First-principles data

Q: What does HSE06-D3//r2SCAN+rVV10 give for ruthenocene on a pristine NiO(100) surface (0.73 intact molecules per nm²) (remark: not checked against measurements; no Hubbard U)?
A: The adsorbate binding energy E_b (more negative = stronger binding) is -0.76 eV.

Q: What does RPBE-D3//r2SCAN+rVV10 give for adsorbed N₂ on 4H-SiC(0001):H with every surface Si site bearing one H (1.02 intact molecules per nm²) (remark: not checked against measurements)?
A: The adsorbate binding energy E_b (more negative = stronger binding) is -0.08 eV.

Task: estimate the rev-vdW-DF2 result for TiF₄ adsorbed on the Al-terminated Al₃Ti(110) surface pre-covered by 17.1 H nm⁻² (slab area 1.4 × 10⁻¹⁴ cm² per cell) (remark: this method missed its lab check on clean surfaces; the search may have missed a lower arrangement of the layer).
Answer: adsorption energy ΔE_ads (exothermic negative) -1.00 eV

Q: What does rev-vdW-DF2//r2SCAN+rVV10 give for EtOH adsorbed on α-cristobalite SiO2(101) with 4.9 Si-H per nm² (0.61 intact molecules per nm²) (remark: not checked against measurements)?
A: The adsorbate binding energy E_b (more negative = stronger binding) is -0.30 eV.

Q: What does r2SCAN+rVV10 give for SiH2(NEt2)2 adsorbed on Ge(100)-(2×1), with one OH and one H on each dimer, and every OH on the same side of the row (0.39 intact molecules per nm²) (remark: not checked against measurements; at best metastable, as a reacted form is lower in r2SCAN+rVV10)?
A: The adsorbate binding energy E_b (more negative = stronger binding) is -0.85 eV.

Task: estimate the r2SCAN+rVV10 result for TiI4 adsorbed on Si(111), with one H on each top Si atom (coverage 0.87 per nm², intact) (remark: not checked against measurements).
Answer: adsorbate binding energy E_b (more negative = stronger binding) -0.42 eV

Task: estimate the RPBE-D3//r2SCAN+rVV10 result for SiF₄ adsorbate on a bare β-Ga₂O₃(010) slab (0.73 intact molecules per nm²) (remark: not checked against measurements; the surface is metastable, as it has a lower form; at best metastable, as a reacted form is lower in r2SCAN+rVV10).
Answer: adsorbate binding energy E_b (more negative = stronger binding) -1.26 eV

Task: estimate the vdW-DF2 result for bis(ethylcyclopentadienyl)ruthenium(II) on the clean W(110) surface (0.88 intact molecules per nm²) (remark: the same calculation in r2SCAN+rVV10 missed its lab check; partly dissociated, with a bond stretched by over 18%).
Answer: adsorbate binding energy E_b (more negative = stronger binding) -2.09 eV